| Formula | Symmetry | Case | Method | Remark | Result | measured |
|---|---|---|---|---|---|---|
| Zr3CN | R3c | neutral C-site vacancy, 30-atom host supercell, chemical potentials taken from the elemental phases | DFT (LDA) | doubtful: it includes the strain energy of another functional's geometry | energy of formation 1.7 eV | - |
| Zn2Cd4TeS5 | C2 | - | DFT (PBEsol) | - | Voigt–Reuss–Hill shear modulus 20.87 GPa; Hill Young's modulus EH 56.23 GPa; max. Γ phonon freq. (computed cell) 301.7 cm^-1; alloy formation enthalpy from the C2 parent compounds Cd2ZnTe3 and Cd2ZnS3 20.21 meV atom⁻¹; Poisson's ratio νH in the Hill approximation 0.347; longitudinal sound velocity vl (polycrystalline) 4.227 km/s | - |
| tungsten | Im-3m | - | DFT (r2SCAN) | - | bulk modulus B 323 GPa | bulk modulus 311 GPa (293 K) |
| SiO2 | C2/c | - | HSE06@PBE | - | calculated maximum bandgap in the neighbourhood of the Fermi energy 7.628 eV; calculated energy of the lowest unoccupied state relative to the highest occupied state 7.628 eV | SiO2 (amorphous, fused silica): band gap 8.9 eV |
| NiTiSi4 | R-3m | - | DFT (PBEsol) | - | a 3.646 Å; unit-cell parameter c 22.67 Å; crystal density 4.177 g/cm^3; average nearest-neighbor distance ⟨dNN⟩ 2.356 Å; closest atom–atom distance 2.287 Å | - |
| NbTaO5 | P2_1/m | - | DFT (PBE) | - | calculated E_gap 2.0 eV | - |
| PdTeSe | P21/c | (010) surface, 6.4 Å film | DFT (r2SCAN) | - | near-Fermi-level density of states (DOS, window half-width ≈ 0.2 eV) 0.435 states/eV per atom | - |
| Al3Hf2 | Fdd2 | neutral Al-site vacancy (11-fold site), Hf-rich case, periodic cell with 30 atoms | DFT (r2SCAN) | - | energy of formation 1.7 eV | - |
| GeSi3O8 | Cmmm | Sb substituting for Si (site 1 of 2), 1 in 6 | revTPSS | doubtful | total spin moment per cell 0.250 μ_B; maximum site-projected spin moment 0.080 μ_B | - |
| Hf2GeSiO8 | I-4 | neutral O vacancy (next to 1 Ge), 24-atom cell, from the pure elements | DFT (PBE) | doubtful: it includes the strain energy of another functional's geometry | energy of formation 3.6 eV | - |
| MoTiS2Se2 | P3m1 | Cl dopant on a Se site (site 1 of 4), 1 out of 12 | DFT (LDA) | doubtful | near-Fermi-level density of states (DOS, window half-width ≈ 0.4 eV) 0.365 states/eV per atom | - |
| SiGe7 | Pmm2 | neutral Ge interstitial, 32-atom simulation cell | GFN1-xTB (tight binding) | - | calculated energy of the lowest unoccupied state relative to the highest occupied state 0.000 eV | - |
| C54 TiGe2 | Fddd | (010) surface, 8.5 Å film | r²SCAN+rVV10 | - | near-Fermi-level density of states (DOS, window half-width ≈ 0.2 eV) 0.479 states/eV per atom | - |
| (11-20) AgYSe2 surface | P3m1 | 8.3 Å thick film | HSE06@PBE | - | conduction band minimum below the vacuum level 3.0 eV | - |
| In2SeS | R3m | Te dopant on a S site, 1 out of 7 | PBE+D3(BJ) | - | calculated maximum bandgap in the neighbourhood of the Fermi energy 0.554 eV; calculated energy of the lowest unoccupied state relative to the highest occupied state 0.554 eV | - |
| (1 0 0) PbSiGe2 surface | Pmn2_1 | 4.2 Å thick film | DFT (PBE) | - | surface formation energy 0.3 J/m^2 | - |
| Al7InP4As2Sb2 | Cm | - | DFT (PBE) | doubtful: it includes the strain energy of another functional's geometry | alloy formation enthalpy from the Pm parent compounds In4P2AsSb and Al4P2AsSb 5.831 meV atom⁻¹ | - |
| (11-20) magnesium phosphide surface | P-3m1 | 12.4 Å thick film | DFT (PBE) | - | conduction band minimum below the vacuum level 3.3 eV | - |
| NiZr6Te2 | P-62m | Hf dopant on a Zr site (14-fold site), x_Hf = 5.56% | DFT (LDA) | - | a 7.586 Å; unit-cell parameter c 3.638 Å; average of the 2 shortest interatomic distances from the doping site 2.541 Å; relative variation of the volume per atom -0.203 % | - |
| (10-10) InAlO3 surface | P6_3/mmc | 8.5 Å thick film | HSE06@PBE | - | calculated smallest valence-to-conduction band gap at the same k-point 3.136 eV | - |
| AlTiC2 | R-3m | - | DFT (PBE) | - | elastic stiffness constant C13 151.3 GPa; elastic stiffness constant C33 324.5 GPa; elastic stiffness constant C44 79.12 GPa; Poisson's ratio νH in the Hill approximation 0.309; longitudinal sound velocity vl (polycrystalline) 9.115 km/s; shear sound speed (polycrystalline) 4.788 km/s | - |
| Nb3CN2 | P-6m2 | - | RPBE | - | near-Fermi-level density of states (DOS, window half-width ≈ 0.4 eV) 0.390 states/eV per atom | - |
| (11-20) B3BiAsSb surface | P3m1 | 7.3 Å thick film | DFT (PBE) | - | calculated smallest valence-to-conduction band gap at the same k-point 0.575 eV | - |
| (10-10) ZnMg2O3 surface | P-3m1 | 5.2 Å thick film | DFT (PBEsol) | - | surface formation energy 2.3 J/m^2 | - |